Sn3Te2 in P21/m, (010) surface, slab thickness = 8.1 Å by DFT-PBEsol (remark: doubtful) -> density of states within about 0.2 eV of the Fermi energy 0.316 states/eV per atom
AsNb2P in Imm2, (010) surface, slab thickness = 6.8 Å by DFT-PBE -> density of states within about 0.2 eV of the Fermi energy 0.633 states/eV per atom